First-principles data

DFT (PBE) run on PdTe₂ in P-3m1, No. 164, at 3 GPa (remark: without LO-TO splitting) finished: top optical phonon = 183 cm⁻¹
DFT-LDA run on PbZnO₂, 2D form (remark: without LO-TO splitting) finished: top optical phonon = 537 cm⁻¹
DFT (PBE) run on LiInOTe in Pmm2, -2.25% biaxial strain in the (001) plane, other dimensions held (remark: without LO-TO splitting) finished: top optical phonon = 419 cm⁻¹
DFT (PBEsol) run on MoCrO₆, 2D form (remark: without LO-TO splitting) finished: top optical phonon = 1068 cm⁻¹
SevenNet-0 (machine-learned potential) run on SnInMn₆C₂ in P4/mmm, No. 123 (remark: without LO-TO splitting) finished: top optical phonon = 513 cm⁻¹
GFN1-xTB (tight binding) run on NiSi2 in Fm-3m (remark: without LO-TO splitting) finished: top optical phonon = 185 cm⁻¹
PBEsol+D3 run on ZnMgO₂ in P3m1, No. 156, -1% biaxial strain in the (0001) plane (remark: without LO-TO splitting) finished: top optical phonon = 562 cm⁻¹
r2SCAN meta-GGA run on In6PAs5 in P3m1, -1.2% biaxial strain in the (0001) plane (remark: without LO-TO splitting) finished: top optical phonon = 320 cm⁻¹